Computed values

- monoclinic Zn2SiGeSb4 (#7): PBEsol formation energy 0.06 eV atom⁻¹
- trigonal Ga3NP2 (#156): PBEsol formation energy -0.25 eV atom⁻¹
- monoclinic Ge3C (#12): r2SCAN (remark: doubtful: it includes the strain energy of another functional's geometry) formation energy 0.58 eV atom⁻¹
- Al3PAs2 (I-4m2): PET-OMat-S (machine-learned potential) formation energy -0.52 eV atom⁻¹